Simulation summary

SiO₂ (space group P-3m1) by HSE06+D3(BJ) → lowest zone-center optical phonon frequency (negative if imaginary) 575.8 cm⁻¹
HfIr₂Ga (space group I4/mmm), (001) plane strained biaxially by -2.4%, remaining dimensions unchanged by PET-OMat-S (machine-learned potential) → lowest zone-center optical phonon frequency (negative if imaginary) 126.1 cm⁻¹